Calculated properties

formula & symmetry & case & theory & result \\
\hline
Al2Nb2Ti3 & R-3m & (10-11) face, thickness t = 7.6 Å & SCAN+rVV10 & density of states within about 0.2 eV of the Fermi level 1.266 states/eV per atom \\
Al3Rh2Nb & P4/mmm & - & GGA-PBEsol & density of states within about 0.2 eV of the Fermi level 0.380 states/eV per atom; shear modulus (Hill average) 93.08 GPa; Young's modulus (Hill average) 239.3 GPa; elastic constant C11 309.9 GPa; elastic constant C12 123.0 GPa; elastic constant C13 140.2 GPa \\
Ti2ZnSn & I4/mmm & - & r2SCAN+D3(BJ) & density of states within about 0.2 eV of the Fermi level 0.667 states/eV per atom; mean Fermi velocity 3.699 10⁵ m/s \\
triiron aluminide & I4/mmm & (100) face, thickness t = 8.0 Å & GGA-PBEsol & density of states within about 0.2 eV of the Fermi level 1.017 states/eV per atom; spin polarisation near the Fermi level -36.93 %; largest spin moment on one atom 2.412 μB \\
CuZrGe & Pnma & (001) face, thickness t = 7.3 Å & GGA-PBEsol & density of states within about 0.2 eV of the Fermi level 0.826 states/eV per atom \\
RhPdAs & - & (100) film, about 8 Å thick (on the ordered crystal's own axes) & GGA-PBEsol & density of states within about 0.2 eV of the Fermi level 0.534 states/eV per atom \\
NiV & P4/nmm & (100) face, thickness t = 8.8 Å & MVS & density of states within about 0.2 eV of the Fermi level 1.218 states/eV per atom \\
Mo8Ta3 & C2/m & (001) face, thickness t = 11.9 Å & r²SCAN & density of states within about 0.2 eV of the Fermi level 0.729 states/eV per atom \\
La2Sr & I4/mmm & (110) face, thickness t = 10.6 Å & HSE & density of states within about 0.2 eV of the Fermi level 1.098 states/eV per atom \\
WTaS3Te & Cm & sheet, 2L & optB88-vdW & density of states within about 0.2 eV of the Fermi level 0.553 states/eV per atom \\
In4ZnCa & Cmcm & (110) face, thickness t = 4.3 Å & HSE & density of states within about 0.2 eV of the Fermi level 0.365 states/eV per atom \\
NiYMg2 & Cmcm & (110) face, thickness t = 11.1 Å & r2SCAN+rVV10 & density of states within about 0.2 eV of the Fermi level 0.707 states/eV per atom \\